Calculated properties

- In2Ga2P3As (space group Cm), Pb substituting for In (next to 4 P), 1 in 8: HSE06 hybrid DFT (remark: doubtful: it includes the strain energy of another functional's geometry) substitution energy E_sub 1.9 eV